Calculated properties

According to BLYP, ordered Si1.5Ge0.5N2O (P1, no. 1) (remark: doubtful: it includes the strain energy of another functional's geometry) has a ΔE_mix vs. Cmc21 Si2N2O and Cmc21 Ge2N2O of 4.271 meV per atom.